First-principles data

We ran WC on InZrCu4 (F-43m) and found that its formation energy is -0.16 eV atom⁻¹.